First-principles data

G0W0@ωB97X-D3(BJ)//ωB97X-D3(BJ) run on gaseous BS, name: boron monosulfide (remark: not checked against measurements) finished: negative of the energy of occupied level 1 relative to vacuum, counted from the highest, degenerate levels grouped = 11.4 eV, negative of the energy of occupied level 2 relative to vacuum, counted from the highest, degenerate levels grouped = 11.6 eV, negative of the energy of occupied level 3 relative to vacuum, counted from the highest, degenerate levels grouped = 14.3 eV, negative of the energy of occupied level 4 relative to vacuum, counted from the highest, degenerate levels grouped = 15.1 eV, negative of the energy of occupied level 5 relative to vacuum, counted from the highest, degenerate levels grouped = 22.9 eV
G0W0@ωB97X-D3(BJ)//ωB97X-D3(BJ) run on gaseous Sb(SiH3)3, name: tris(silyl)antimony finished: negative of the energy of occupied level 1 relative to vacuum, counted from the highest, degenerate levels grouped = 9.1 eV
G0W0@ωB97X-D3(BJ)//ωB97X-D3(BJ) run on gaseous RuOF3, name: trifluorooxoruthenium (remark: not checked against measurements) finished: negative of the energy of occupied level 1 relative to vacuum, counted from the highest, degenerate levels grouped = 11.4 eV, negative of the energy of occupied level 2 relative to vacuum, counted from the highest, degenerate levels grouped = 11.7 eV, negative of the energy of occupied level 3 relative to vacuum, counted from the highest, degenerate levels grouped = 14.5 eV, negative of the energy of occupied level 4 relative to vacuum, counted from the highest, degenerate levels grouped = 14.8 eV, negative of the energy of occupied level 5 relative to vacuum, counted from the highest, degenerate levels grouped = 15.2 eV, negative of the energy of occupied level 6 relative to vacuum, counted from the highest, degenerate levels grouped = 15.6 eV
G0W0@ωB97X-D3(BJ)//ωB97X-D3(BJ) run on gaseous SbCl2(NHtBu), name: (tert-butylamido)dichloroantimony finished: negative of the energy of occupied level 1 relative to vacuum, counted from the highest, degenerate levels grouped = 9.4 eV